Relaxed structures from a DFT study of the reaction C(CH3)3* → H* + CH2C(CH3)2(g) (β-hydride elimination; the group's β H atom goes to the Ga atom that bore the alkyl) at two bonded surface atoms (Ga-C(CH3)3 and bare As) on otherwise clean GaAs(110)

They can include metastable forms and reference structures, such as a clean host or a free molecule. Learned potentials proposed many of the starting structures, and made any amorphous part.

A slab (As30C4Ga30H21, net moment 1 μB), relaxed in r2SCAN+rVV10 with the first 24 atoms held:
85
Lattice="11.9806 0 0 0 11.2954 0 0 0 27.5" pbc="T T F"
H 0 0.529 6.033
H 3.994 0.529 6.033
H 7.987 0.529 6.033
H 1.997 3.73 6
H 5.99 3.73 6
H 9.984 3.73 6
H 0 6.176 6.033
H 3.994 6.176 6.033
H 7.987 6.176 6.033
H 1.997 9.378 6
H 5.99 9.378 6
H 9.984 9.378 6
As 0 1.412 7.282
As 3.994 1.412 7.282
As 7.987 1.412 7.282
Ga 1.997 2.824 7.282
Ga 5.99 2.824 7.282
Ga 9.984 2.824 7.282
As 0 7.06 7.282
As 3.994 7.06 7.282
As 7.987 7.06 7.282
Ga 1.997 8.472 7.282
Ga 5.99 8.472 7.282
Ga 9.984 8.472 7.282
Ga 0.001 5.571 9.235
Ga 4.002 5.571 9.241
Ga 7.973 5.571 9.243
Ga 0.002 11.219 9.244
Ga 3.999 11.226 9.239
Ga 7.984 11.216 9.229
As 5.989 4.148 9.321
As 1.999 4.168 9.29
As 9.98 4.171 9.282
As 2.003 9.808 9.29
As 5.99 9.804 9.293
As 9.982 9.804 9.295
As 3.995 1.337 11.247
As 7.984 1.352 11.22
Ga 9.992 2.753 11.249
Ga 1.994 8.372 11.249
As 0.009 1.338 11.257
Ga 2.005 2.761 11.268
Ga 5.98 2.764 11.345
As 3.995 6.942 11.276
As 7.975 6.937 11.284
As 11.979 6.957 11.257
Ga 5.987 8.37 11.255
Ga 9.972 8.367 11.257
As 9.99 4.21 13.236
As 2.001 9.829 13.211
As 5.973 9.841 13.221
As 9.993 9.847 13.224
Ga 7.975 11.226 13.222
As 2.012 4.161 13.291
Ga 0.029 5.604 13.329
Ga 0.01 11.25 13.302
Ga 3.983 11.274 13.29
As 5.988 4.073 13.425
Ga 4.033 5.572 13.354
Ga 7.936 5.572 13.372
Ga 1.991 2.299 14.844
Ga 10.092 2.387 14.797
Ga 2.011 8.022 14.794
Ga 6.011 8.027 14.796
Ga 10.02 8.022 14.78
As 7.909 1.449 15.13
As 3.906 1.021 15.461
As 11.974 1.113 15.502
Ga 5.703 2.682 15.532
As 0.02 6.829 15.474
As 4.011 6.854 15.47
As 8.025 6.876 15.467
H 6.302 5.381 17.207
H 3.903 4.482 17.283
H 7.68 4.291 17.37
C 5.738 3.3 17.461
C 6.658 4.481 17.71
H 3.634 2.8 17.785
C 4.309 3.655 17.871
H 5.605 1.202 18.086
H 7.255 1.845 18.064
C 6.211 2.093 18.271
H 6.703 4.701 18.785
H 4.3 3.969 18.924
H 6.136 2.325 19.342

A slab (As30Ga30H13, net moment 1 μB), relaxed in r2SCAN+rVV10 with the first 24 atoms held:
73
Lattice="11.9806 0 0 0 11.2954 0 0 0 27.5" pbc="T T F"
H 0 0.529 6.033
H 3.994 0.529 6.033
H 7.987 0.529 6.033
H 1.997 3.73 6
H 5.99 3.73 6
H 9.984 3.73 6
H 0 6.176 6.033
H 3.994 6.176 6.033
H 7.987 6.176 6.033
H 1.997 9.378 6
H 5.99 9.378 6
H 9.984 9.378 6
As 0 1.412 7.282
As 3.994 1.412 7.282
As 7.987 1.412 7.282
Ga 1.997 2.824 7.282
Ga 5.99 2.824 7.282
Ga 9.984 2.824 7.282
As 0 7.06 7.282
As 3.994 7.06 7.282
As 7.987 7.06 7.282
Ga 1.997 8.472 7.282
Ga 5.99 8.472 7.282
Ga 9.984 8.472 7.282
Ga 0.004 5.575 9.242
Ga 3.996 5.572 9.242
Ga 7.978 5.574 9.245
Ga 0.001 11.22 9.244
Ga 3.995 11.225 9.244
Ga 7.988 11.214 9.229
As 1.997 4.161 9.295
As 5.989 4.154 9.3
As 9.982 4.168 9.287
As 2 9.811 9.29
As 5.989 9.806 9.294
As 9.985 9.805 9.294
As 7.984 1.331 11.23
Ga 9.989 2.74 11.25
As 0.003 1.319 11.268
As 3.992 1.318 11.266
Ga 2.001 2.744 11.27
Ga 5.979 2.742 11.285
As 0.006 6.972 11.26
As 3.991 6.959 11.267
As 7.981 6.957 11.277
Ga 2.001 8.397 11.264
Ga 5.984 8.384 11.267
Ga 9.979 8.381 11.265
As 9.992 4.205 13.225
As 5.992 4.109 13.289
As 2.007 4.165 13.273
Ga 0.024 5.605 13.322
Ga 4.022 5.579 13.329
Ga 7.944 5.577 13.345
As 2.012 9.836 13.254
As 5.966 9.824 13.262
As 9.979 9.823 13.259
Ga 0.001 11.235 13.325
Ga 7.968 11.216 13.255
Ga 3.997 0.001 13.359
Ga 10.106 2.397 14.806
Ga 2.001 7.995 14.808
Ga 5.987 7.982 14.825
Ga 9.976 7.976 14.813
Ga 2.013 2.333 14.856
As 7.916 1.464 15.143
Ga 5.77 2.789 15.37
As 0.016 1.13 15.506
As 3.978 1.141 15.515
As 0.003 6.806 15.477
As 3.989 6.796 15.483
As 7.984 6.795 15.495
H 5.931 3.715 16.604
